Calculated properties

PBE0-D3(BJ)//ωB97X-D3(BJ) gives the gas-phase dissociative ionization e⁻ + AcOEt → OEt + CH3CO⁺ + 2 e⁻ (parent molecule: ethyl acetate) (remark: a structure keeps a stray imaginary mode) a minimum energy thermochemically required for the reaction at 0 K of 11.12 eV.
ωB97M-V//ωB97X-D3(BJ) gives the gas-phase dissociative ionization e⁻ + Ru(CO)4(SMe2) → Ru(CO)4⁺ + Me2S + 2 e⁻ (remark: not checked against measurements; far from the other functionals) a minimum energy thermochemically required for the reaction at 0 K of 8.20 eV.
B2GP-PLYP-D3(BJ)//ωB97X-D3(BJ) gives the process e⁻ + Co(SiCl3)(CO)2 → Co(CO)2 + SiCl3⁻ (dissociative attachment, gas phase) (remark: not checked against measurements; the double hybrid and the other functionals disagree; a ground state's spin is unsure; spin-contaminated) a minimum energy thermochemically required for the reaction at 0 K of -1.51 eV.
CCSD(T)//ωB97X-D3(BJ) gives the gas-phase DEA reaction InI3 + e⁻ → InI2 + I⁻ (remark: not checked against measurements) a minimum energy thermochemically required for the reaction at 0 K of -0.41 eV.
ωB97M-V//ωB97X-D3(BJ) predicts that the reaction Si(SiH3)F2(g) + e⁻ → SiF2(g) + SiH3⁺(g) + 2e⁻ (remark: not checked against measurements) has a minimum energy thermochemically required for the reaction at 0 K of 9.02 eV.
ωB97M-V//ωB97X-D3(BJ) gives the gas-phase electron–ZrOF collision process yielding the ZrO⁺ fragment ion, a neutral F atom and 2 free electrons (remark: not checked against measurements) a minimum energy thermochemically required for the reaction at 0 K of 12.96 eV.
B2GP-PLYP-D3(BJ)//ωB97X-D3(BJ) gives dissociative ionization of gaseous Si2H5Cl to SiH2Cl⁺ + SiH3 + 2e⁻ by electron impact (parent molecule: chlorodisilane) (remark: not checked against measurements) a minimum energy thermochemically required for the reaction at 0 K of 11.02 eV.
PBE0-D3(BJ)//ωB97X-D3(BJ) predicts that the gas-phase ion-pair formation e⁻ + SiMe(OH)2 → Si(OH)2⁺ + CH3⁻ + e⁻ (remark: not checked against measurements) has a minimum energy thermochemically required for the reaction at 0 K of 10.87 eV.
CCSD(T)//ωB97X-D3(BJ) gives the gas-phase ion-pair dissociation e⁻ + SiF2I2 → SiF2I⁺ + I⁻ + e⁻ (remark: not checked against measurements) a minimum energy thermochemically required for the reaction at 0 K of 8.28 eV.
B2GP-PLYP-D3(BJ)//ωB97X-D3(BJ) predicts that the process HfCl2(NH2)2(g) + e⁻ → HfCl(NH2)2(g) + Cl⁺(g) + 2e⁻ (remark: not checked against measurements) has a minimum energy thermochemically required for the reaction at 0 K of 18.30 eV.
PBE0-D3(BJ)//ωB97X-D3(BJ) gives the gas-phase dissociative ionization e⁻ + MoOClI → MoOCl⁺ + I + 2 e⁻ (remark: not checked against measurements) a minimum energy thermochemically required for the reaction at 0 K of 11.43 eV.
B2GP-PLYP-D3(BJ)//ωB97X-D3(BJ) gives the process e⁻ + PtO(OH)2 → PtO(OH) + OH⁻ (dissociative attachment, gas phase) (remark: not checked against measurements; spin-contaminated) a minimum energy thermochemically required for the reaction at 0 K of 0.91 eV.
CCSD(T)//ωB97X-D3(BJ) predicts that the gas-phase dissociative electron attachment e⁻ + GaMe2(NSi2H6) → GaMe2 + NSi2H6⁻ (remark: not checked against measurements) has a minimum energy thermochemically required for the reaction at 0 K of 1.43 eV.
PBE0-D3(BJ)//ωB97X-D3(BJ) gives the reaction YBr2(NH2)(g) + e⁻ → YBr2(g) + NH2⁺(g) + 2e⁻ (remark: not checked against measurements) a minimum energy thermochemically required for the reaction at 0 K of 15.33 eV.
r2SCAN-D4//ωB97X-D3(BJ) predicts that the gas-phase DEA reaction GeClBr + e⁻ → GeCl + Br⁻ (remark: not checked against measurements) has a minimum energy thermochemically required for the reaction at 0 K of 0.23 eV.
PBE0-D3(BJ)//ωB97X-D3(BJ) gives the gas-phase electron–SiH3(NC4H8) collision process yielding the SiH2(NC4H8)⁺ fragment ion, a neutral H atom and 2 free electrons (ligand: pyrrolidino) (remark: not checked against measurements) a minimum energy thermochemically required for the reaction at 0 K of 9.80 eV.
B2GP-PLYP-D3(BJ)//ωB97X-D3(BJ) gives dissociative ionization of gaseous NiCl2(NH3) to NiCl2⁺ + NH3 + 2e⁻ by electron impact (remark: not checked against measurements; a ground state's spin is unsure) a minimum energy thermochemically required for the reaction at 0 K of 12.67 eV.
ωB97M-V//ωB97X-D3(BJ) predicts that electron-attachment-induced NiPr2 loss from gas-phase ZnCl(NiPr2) giving ZnCl⁻ (remark: not checked against measurements) has a minimum energy thermochemically required for the reaction at 0 K of 0.87 eV.
B2GP-PLYP-D3(BJ)//ωB97X-D3(BJ) gives the process SnClI2(g) + e⁻ → SnClI(g) + I⁺(g) + 2e⁻ (remark: not checked against measurements) a minimum energy thermochemically required for the reaction at 0 K of 11.18 eV.
CCSD(T)//ωB97X-D3(BJ) gives the formation of the BH(NH2)⁺/NH2⁻ ion pair in electron collisions with free BH(NH2)2 molecules (remark: not checked against measurements) a minimum energy thermochemically required for the reaction at 0 K of 11.67 eV.
CCSD(T)//ωB97X-D3(BJ) gives the gas-phase ion-pair dissociation e⁻ + HfOF2 → HfF2⁺ + O⁻ + e⁻ (remark: not checked against measurements) a minimum energy thermochemically required for the reaction at 0 K of 13.21 eV.
B2GP-PLYP-D3(BJ)//ωB97X-D3(BJ) predicts that the gas-phase dissociative ionization e⁻ + Ru(EtCp)Me(CO)2 → Ru(EtCp)Me(CO) + CO⁺ + 2 e⁻ (remark: not checked against measurements) has a minimum energy thermochemically required for the reaction at 0 K of 16.32 eV.
r2SCAN-D4//ωB97X-D3(BJ) gives the gas-phase ion-pair formation e⁻ + Ga(OEt)3 → Ga(OEt)2⁻ + OEt⁺ (rearranged) + e⁻ (remark: not checked against measurements) a minimum energy thermochemically required for the reaction at 0 K of 7.75 eV.
r2SCAN-D4//ωB97X-D3(BJ) gives the gas-phase DEA reaction RuHCl2 + e⁻ → RuCl2 + H⁻ (remark: not checked against measurements) a minimum energy thermochemically required for the reaction at 0 K of 1.77 eV.
r2SCAN-D4//ωB97X-D3(BJ) predicts that the gas-phase dissociative ionization e⁻ + AlMe2(OSiMe3) → AlMe(OSiMe3)⁺ (rearranged) + CH3 + 2 e⁻ (remark: not checked against measurements) has a minimum energy thermochemically required for the reaction at 0 K of 9.45 eV.
CCSD(T)//ωB97X-D3(BJ) gives the process e⁻ + AsH(NH2) → AsH + NH2⁻ (dissociative attachment, gas phase) (remark: not checked against measurements) a minimum energy thermochemically required for the reaction at 0 K of 1.96 eV.
B2GP-PLYP-D3(BJ)//ωB97X-D3(BJ) predicts that the gas-phase dissociative ionization e⁻ + PMe2(NHMe) → PMe2⁺ + NHMe + 2 e⁻ (remark: not checked against measurements) has a minimum energy thermochemically required for the reaction at 0 K of 11.06 eV.
r2SCAN-D4//ωB97X-D3(BJ) predicts that the gas-phase dissociative electron attachment e⁻ + BH(OEt) → BH + OEt⁻ (remark: not checked against measurements) has a minimum energy thermochemically required for the reaction at 0 K of 3.87 eV.
r2SCAN-D4//ωB97X-D3(BJ) gives F atom elimination from SeOF2 upon gas-phase electron capture to leave the SeOF⁻ anion (remark: not checked against measurements) a minimum energy thermochemically required for the reaction at 0 K of 2.12 eV.
PBE0-D3(BJ)//ωB97X-D3(BJ) gives the gas-phase dissociative electron attachment e⁻ + Ru(allyl)Cl(CO) → Ru(allyl)(CO)⁻ + Cl (remark: not checked against measurements; a ground state's spin is unsure) a minimum energy thermochemically required for the reaction at 0 K of 3.03 eV.
ωB97M-V//ωB97X-D3(BJ) predicts that the gas-phase dissociative electron attachment e⁻ + InMe2(OSiMe3) → InMe2⁻ + OSiMe3 (remark: not checked against measurements) has a minimum energy thermochemically required for the reaction at 0 K of 2.98 eV.
r2SCAN-D4//ωB97X-D3(BJ) gives the gas-phase ion-pair formation e⁻ + MoCp2(OMe) → MoCp2⁺ + OCH3⁻ + e⁻ (remark: not checked against measurements) a minimum energy thermochemically required for the reaction at 0 K of 7.12 eV.